Compound & Symmetry & System & Theory & Result \\
\hline
Y6AuAg5 & P2/m, #10 & (001) slab, 22.8 Å film & BEEF-vdW & work function φ 3.52 eV \\
Bi2Te2S & P-1 & neutral Te-on-Bi antisite (6-fold site), 30-atom cell & HSE06 & calculated ε(lowest unoccupied) − ε(highest occupied) 0.000 eV \\
MnNiCo6B4 & Amm2, #38 & - & mBEEF & net spin moment 0.90 Bohr magnetons per atom \\
AgVO3 & C2/c & Ta substituting for V, 1 in 8 & PBEsol & substitution energy -0.86 eV \\